Crystal	Space group	System	Method	Remark	Magnetic moment [μB/atom]	lab value
trigonal NiMnTe$_2$	P$\bar{3}$m1, no. 164	-	GGA-PBE	-	0.84	-
L12 PtNi3	Pm-3m	(111) surface, 6.2 Å film	LDA	-	0.61	-
FeCo4	C2/m	(100) surface, 3.6 Å film	GGA-PBEsol	-	1.94	-
bcc Cr (001) surface	-	9.8 Å thick layer	r²SCAN	doubtful	0.58	-
orthorhombic GaCoAgO$_3$ (100) surface	Pmn2$_1$, no. 31	6.0 Å thick layer	r2SCAN+rVV10	-	0.51	-
rhombohedral Fe$_3$Gd	R$\bar{3}$m, no. 166	-	PBEsol+U	-	2.96	saturation moment per atom = 0.4 μB (PuNi3 type)
Mn3Sn	P63/mmc	-	GGA-PBE	-	1.30	-
C38-type AlMnGe (100) surface	-	9.7 Å thick layer	rev-vdW-DF2	-	0.77	-